Calculated properties

According to DFT (PBEsol), CsIF [I4/mmm, #139] has a lowest zone-center optical phonon frequency (negative if imaginary) of 31.64 cm^-1, an average high-frequency dielectric constant of 3.247 and a zero-frequency electronic refractive index (directional average) of 1.802.